Zn5S4Te (I-4) was studied in PBEsol, where its orientationally averaged effective hole mass (harmonic average) equals 0.346 m_0. Within TASK, ZnO (zinc oxide) (P3m1) is found to have an orientationally averaged effective hole mass (harmonic average) of 0.768 m_0. Experiment gives ZnO (wurtzite, P63mc) a hole mass of 0.59 m_e (single value). Cs2LiNF6 (Fm-3m) (at 3 GPa) was studied in PBEsol (remark: doubtful), where its orientationally averaged effective hole mass (harmonic average) equals 4.528 m_0. Within HSE06+D3(BJ), Nb2Sn3S10 (C2/m) (+3% shear strain between [010] and [100]) (remark: doubtful) is found to have an orientationally averaged effective hole mass (harmonic average) of 0.908 m_0. Within PBEsol, ScPb2TaO6 (I4/m) is found to have an orientationally averaged effective hole mass (harmonic average) of 0.728 m_0 and a total-energy difference E − E_Fm-3m of -17.20 meV/atom. InSiGe2C3N (Pm) was studied in r2SCAN, where its orientationally averaged effective hole mass (harmonic average) equals 0.506 m_0. MgLi2SiS4 (Aem2) was studied in r2SCAN (remark: doubtful: the gap is so narrow that the bands may be inverted), where its orientationally averaged effective hole mass (harmonic average) equals 1.152 m_0. Within r²SCAN+D4, Mg2Zn3SeSTe3 (C2221) is found to have an orientationally averaged effective hole mass (harmonic average) of 0.375 m_0.